Calculated properties

Crystal, System, Theory, d_TS(Si-Si) for the new bond [Å], Saddle-point distance R(Cl···Si) of the bond formed in the reaction [Å], TS bond length of the scissile Si-Cl bond [Å]
"otherwise chlorine-covered, 2×1-reconstructed (001) surface of silicon", "reaction Si2Cl6(g) → Si2Cl5* + Cl* (dissociative adsorption) at the two atoms of one dimer (bare Si and bare Si), calculated in a cell of 2.36 square nanometers", r²SCAN+rVV10, 3.19, 2.22, 2.33